First-principles data

When tetragonal Sc2CoAl8 in P4/mmm, No. 123 is calculated with MACE-MPA-0 (machine-learned potential), the ΔH_f is -0.47 eV atom⁻¹.

We ran r2SCAN+rVV10 on trigonal NbSnSSe3 in P3m1, No. 156 and found that its ΔH_f is -0.59 eV atom⁻¹.

When orthorhombic WMoPt2Al4 in Pmmm, No. 47 is calculated with DFT-PBEsol, the ΔH_f is -0.37 eV atom⁻¹.

We ran WC on hexagonal Li2Cu2SeTe in P-6m2, No. 187 (remark: doubtful: it relaxed to a cell whose proportions differ from the given one's by over 8%) and found that its ΔH_f is -0.47 eV atom⁻¹.

When tetragonal MgGa2Te4 in P-42m, No. 111 is calculated with BLYP (remark: doubtful: it includes the strain energy of another functional's geometry), the ΔH_f is -0.53 eV atom⁻¹.

We ran MS-PBEl on orthorhombic Mn2Fe2In3Ga in Fmmm, No. 69 (remark: not the ground state; doubtful: it includes the strain energy of another functional's geometry) and found that its ΔH_f is 0.08 eV atom⁻¹.

When rhombohedral CdZnSeTe in R3m, No. 160 is calculated with DFT-HSE06, the ΔH_f is -0.63 eV atom⁻¹.

When cubic SrCaCdGa in F-43m, No. 216 is calculated with SevenNet-0 (machine-learned potential), the ΔH_f is -0.37 eV atom⁻¹.